Calculated properties

Formula & Symmetry & Case & Theory & Remark & Zero-phonon line (ZPL) for electron capture at q = +1 [eV] & E_rel (e⁻ capture at q = +1) [eV] & Average phonon energy for electron capture in charge state +1 [meV] & Huang–Rhys factor S (lower bound, electron capture, q = +1) & Classical barrier for electron capture by multiphonon emission at a center of charge +1 [eV] & Vertical emission energy for radiative electron capture by the +1 state [eV] \\
\hline
Be2Si2As3P & C2 & Si vacancy & r2SCAN with HSE06 band edges & further charges may be stable & 0.98 & 0.31 & 33 & 9.4 & 0.37 & 0.68 \\